1. CsScSe2 (R-3m): vdW-DF-C09 formation energy -1.81 eV per atom
2. Sn3Si5GeC3 (Cm): HSE mixing energy relative to SnGe2C and SnSi2C in the R3m structure 18.71 meV per atom